Computed values

r²SCAN+rVV10 on rescaled rev-vdW-DF2 geometries predicts that a layer of O adatoms on the stepped Rh(211) face (O coverage of 9.9 atoms/nm²) (remark: the same calculation in rev-vdW-DF2 missed its lab check on pure metals; the slab may have a lower magnetic state) has a reaction energy per O atom for H₂O(g) → O* + H₂(g), negative if exothermic of 0.61 eV.